Task: estimate the r2SCAN result for In_Hf near the a-HfO$_2$/a-In$_2$O$_3$ interface (within a-HfO$_2$, 1.3 Å beyond interface 1, first shell of 6 O) (remark: one site in one model; involves a charge at which the stack's own anions bond to each other; not converged with the cell's size; the same calculation in HSE06 missed its lab check).
Answer: E$_t$ − E$_v$ (+1/-1), a-In$_2$O$_3$ 0.71 eV